Calculated properties

crystal	space group	case	functional	result
Sc3C2	R-3c	-	HISS	D(E) averaged from about 0.4 eV below to about 0.4 eV above EF 0.533 states/eV per atom
ordered CdSe0.25S0.75	Amm2	-	Stillinger-Weber (force field)	Voigt–Reuss–Hill shear modulus 38.65 GPa; Hill-averaged Young's modulus 95.21 GPa; Poisson's ratio from the Hill-averaged bulk and shear moduli 0.232; speed of sound (longitudinal, polycrystalline) 4.667 km/s; transverse elastic wave velocity in the polycrystal 2.758 km/s; θD from the mean sound velocity 309.0 K
CaGeTe2	R-3m	substitutional antimony impurity at the tellurium site (SbTe), 1 out of 14	GGA-PBEsol	substitution energy E_sub 1.50 eV
ZrInSn	Cmcm	-	r2SCAN+SOC	D(E) averaged from about 0.4 eV below to about 0.4 eV above EF 0.459 states/eV per atom
MgTaPt2	P4/mmm	-	GGA-PBEsol	calculated band-gap energy 0.00 eV
TiSi3O8	P3	substitutional nitrogen impurity at the oxygen site (NO) (site 3 of 4), 1 out of 24	r²SCAN	substitution energy E_sub 5.70 eV
Y2Fe3Al	P63/mmc	-	r2SCAN+rVV10	mean atomic volume 17.4 Å³/atom
K2SnSe3	P-1	neutral vacancy on the potassium sublattice (VK) (6-fold site), supercell size: 36 atoms	r2SCAN+rVV10	total spin magnetic moment of the cell 1 μ_B; maximum local spin moment 0.296 μ_B